First-principles data

Crystal	Space group	System	Functional	E_vac − E_VBM [eV]
magnesium cyanamide (MgCN2)	P63/mmc	(10-12) face, top layer N, then C, from the bulk band edges	r²SCAN	6.2
(110) half-Heusler LiAlSi surface	-	top layer LiAlSi, then LiAlSi, from the bulk band edges	r²SCAN	3.9
(001) Ca2NiRuO6 surface	C2/m	top layer Ni, then O, from the bulk band edges	HSE	4.9
stannite Cu2MnSnS4	I-42m	(001) surface, ending in half a plane of Cu over 2 S, from the bulk band edges	HSE	5.6